orthorhombic Hg2SnI2 (space group Cmmm) by r2SCAN+rVV10 => average partial charge on mercury by Bader partitioning 0.05 e, average partial charge on tin by Bader partitioning 0.88 e, average partial charge on iodine by Bader partitioning -0.49 e
orthorhombic SrPd3Si2 (space group Imma) by r2SCAN => average partial charge on strontium by Bader partitioning 1.40 e, average partial charge on palladium by Bader partitioning -0.69 e, average partial charge on silicon by Bader partitioning 0.34 e
orthorhombic V5O4(BO3)2 (space group P2_12_12) by r2SCAN+U => average partial charge on vanadium by Bader partitioning 1.87 e, average partial charge on boron by Bader partitioning 2.42 e, average partial charge on oxygen by Bader partitioning -1.42 e
tetragonal Sc3Zn2 (space group P4/mmm) by r2SCAN => average partial charge on scandium by Bader partitioning 1.10 e, average partial charge on zinc by Bader partitioning -1.54 e
hexagonal BaCu (space group P6_3/mmc) by r2SCAN+rVV10 => average partial charge on barium by Bader partitioning 0.74 e, average partial charge on copper by Bader partitioning -0.74 e
orthorhombic TmAlSi (space group Cmcm) by r2SCAN => average partial charge on thulium by Bader partitioning 1.46 e, average partial charge on aluminum by Bader partitioning 0.86 e, average partial charge on silicon by Bader partitioning -2.33 e
tetragonal Ti5Al11 (space group P4mm) by r2SCAN => average partial charge on titanium by Bader partitioning 0.83 e, average partial charge on aluminum by Bader partitioning -0.38 e
triclinic C15H19NO5 (space group P-1) by r2SCAN+rVV10 => average partial charge on carbon by Bader partitioning 0.20 e, average partial charge on hydrogen by Bader partitioning 0.06 e, average partial charge on oxygen by Bader partitioning -0.90 e, average partial charge on nitrogen by Bader partitioning 0.37 e
rhombohedral Fr2TaPo3O12 (space group R-3m) by r2SCAN => average partial charge on francium by Bader partitioning 0.93 e, average partial charge on tantalum by Bader partitioning 3.04 e, average partial charge on polonium by Bader partitioning 2.95 e, average partial charge on oxygen by Bader partitioning -1.15 e
orthorhombic Zr3Rh (space group Cmcm) by r2SCAN => average partial charge on zirconium by Bader partitioning 0.72 e, average partial charge on rhodium by Bader partitioning -2.16 e
monoclinic C6H8MnO4 (space group C2/c) by r2SCAN+rVV10 => average partial charge on manganese by Bader partitioning 1.58 e, average partial charge on hydrogen by Bader partitioning 0.03 e, average partial charge on carbon by Bader partitioning 0.57 e, average partial charge on oxygen by Bader partitioning -1.30 e
Bi4Si3O12 (space group I-43d) by r2SCAN => average partial charge on bismuth by Bader partitioning 2.07 e, average partial charge on silicon by Bader partitioning 3.31 e, average partial charge on oxygen by Bader partitioning -1.52 e